When the La-Pd-Au compound La2Pd2Au3 in C2/m (ε_biax = -0.75% in the (010) plane) is calculated with r2SCAN, the longest Au bond length in the first coordination shell is 3.308 angstrom and the perpendicular strain ε_⊥ along the (010) normal is 1.004 %. When AgAuS2 in C2/m (+1.5% biaxial strain in the (010) plane) is calculated with r2SCAN+D3(BJ), the longest Au bond length in the first coordination shell is 2.372 angstrom and the perpendicular strain ε_⊥ along the (010) normal is -0.694 %. We ran r2SCAN on the Ni-Au-In compound NiAuIn in Imma (-0.8% strain applied along the [010] axis) and found that its longest Au bond length in the first coordination shell is 3.296 angstrom and its mean lateral strain ε_lat is 0.282 %. We ran r2SCAN on the Ag-Au compound Ag5Au2 in C2/m (ε_biax = -1% in the (100) plane) and found that its longest Au bond length in the first coordination shell is 2.940 angstrom and its perpendicular strain ε_⊥ along the (100) normal is 1.409 %. When cadmium gold fluoride (CdAuF5) in P-1 (ε_biax = -2.25% in the (001) plane) is calculated with HSE06, the longest Au bond length in the first coordination shell is 1.922 angstrom. When Au2In2Sb in P-3m1 (+2% biaxial strain in the (0001) plane) is calculated with r2SCAN (remark: doubtful), the longest Au bond length in the first coordination shell is 3.012 angstrom. When the Rh-Au-Cu compound RhAuCu4 in Pmmm (ε_biax = +1.5% in the (001) plane) is calculated with r2SCAN, the longest Au bond length in the first coordination shell is 2.804 angstrom and the perpendicular strain ε_⊥ along the (001) normal is -1.991 %. We ran r2SCAN on the Mg-Au-Ag compound Mg2Au3Ag4 in C2/m (P = 5 GPa) and found that its longest Au bond length in the first coordination shell is 2.941 angstrom and its ΔV/V is -4.118 %. When lanthanum gold zinc silicide (LaAuZn2Si) in Imm2 (+2.4% strain applied along the [100] axis) is calculated with r2SCAN, the longest Au bond length in the first coordination shell is 2.625 angstrom and the mean lateral strain ε_lat is -0.675 %.